Simulation summary

With BEEF-vdW, we obtain for the (101) Ag₄Ca₅Zn surface (P4/mmm) (film 7.2 angstroms in thickness) (remark: doubtful: it includes the strain energy of another functional's geometry) a γ_surf of 0.74 J m-2.
With WC, we obtain for the neutral Rb self-interstitial (Rbᵢ) in Br₆GeRbSb (P312) (relative to the pure elements, supercell of 27 atoms) (remark: doubtful: it includes the strain energy of another functional's geometry) a defect formation enthalpy ΔH_f of -1.43 eV.
Calculations on a neutral Pd-on-Mg antisite (site 4 of 4) in Mg3Pd (P63cm) (24-atom cell) with r²SCAN yield a mean outward relaxation of the nearest neighbours around the defect of -0.088 angstrom and a largest displacement of a host atom of 0.445 angstrom.
Calculations on a neutral Ga vacancy defect (v_{Ga}) in Ga₂S₂Se₂Sr (Cccm) (relative to the pure elements, supercell of 42 atoms) with r²SCAN yield a defect formation enthalpy ΔH_f of 4.69 eV.